crystal; system; method; remark; result
CH₂OH adsorbed on Mo(110) already carrying 2.9 (CH₃)₃CN adsorbates per square nanometre; simulation cell of 1.75 nm² in the surface plane; optB88-vdW//rev-vdW-DF2; the same calculation in rev-vdW-DF2 missed its lab check on clean surfaces; ΔE_form with CH₄, H₂O and H₂ gases as the energy reference 0.73 eV
substitutional Cl on the O site in amorphous In-Zn-O (In:Zn = 5:1); O site originally coordinated by three In at 2.04, 2.07 and 2.11 Å, Fermi level at the CBM, relative to ½Cl₂ and ½O₂; HSE06; "a learned potential made the glass; not checked against measurements; one site in one model; it settled at another place or with other bonds"; defect formation energy, q = +1 0.25 eV
oxygen vacancy near the a-SiO₂/β-Ga₂O₃(2̄01) interface; 3.8 Å into the β-Ga2O3 from interface 2, at a site bonded to 3 Ga, Fermi level at the VBM of β-Ga2O3, against O2 molecules; r²SCAN; "one site in one model; not checked against measurements"; "formation energy (q = +2) 0.62 eV; formation energy (q = +1) 2.71 eV; formation energy (q = 0) 4.19 eV"
Ga on Al's site near the interface of Al2O3 on cation-terminated In0.5Ga0.5As(001); 1.6 Å into the amorphous Al2O3 from interface 2, the lower cation-terminated (001) face of In0.5Ga0.5As against Al2O3, at a site bonded to 4 O, Fermi level at the VBM of In0.5Ga0.5As, against α-Ga and fcc Al; HSE06; "one site in one model; includes a wider rearrangement of the stack; a hybrid's energy for a metal is a doubtful reference; not checked against measurements"; formation energy (q = 0) 2.31 eV
SiH2I adsorbed on Si-terminated NbSi2(10-12) precovered with 7.8 CH3 per nm²; 1.53 nm² cell; RPBE//rev-vdW-DF2; "the same calculation in rev-vdW-DF2 missed its lab check on clean surfaces; the surface itself rearranges; an adsorbed state may be short-lived; may include a further rebuilding of the surface"; ΔE_form with SiH₄, HI and H₂ gases as the energy reference 0.07 eV
Cu(P(CH3)3)Cp adsorbed on Al-terminated θ-CuAl2(001) precovered with 6.6 CH3 per nm²; simulation cell of 1.83 nm² in the surface plane; RPBE//rev-vdW-DF2; the same calculation in rev-vdW-DF2 missed its lab check on clean surfaces; formation energy (against Cu(P(CH3)3)Cp(g)) 0.30 eV
SiH2Cl adsorbed on Si-terminated IrSi(011) (axes b < a < c) precovered with 2.5 CH2CHCH2 per nm²; 1.57 nm² cell; rev-vdW-DF2; this method missed its lab check on clean surfaces; "ΔE_form with SiH₄, HCl and H₂ gases as the energy reference -2.56 eV; coverage-induced change in adsorption energy from the clean surface (positive if weaker) -0.13 eV"
adsorbed CHCCHCC on CoAl(110) (mixed Al/Co termination, O precoverage 4.4 nm⁻²); simulation cell of 0.91 nm² in the surface plane; r2SCAN+rVV10//rev-vdW-DF2; "the same calculation in rev-vdW-DF2 missed its lab check on clean surfaces; the energy of spin polarization is rev-vdW-DF2's; the layer rearranges into a lower form than its reference; the slab's lower magnetic state isn't used"; "formation energy relative to CH₄(g) and H₂(g) 6.97 eV; coverage-induced change in adsorption energy from the clean surface (positive if weaker) 0.53 eV"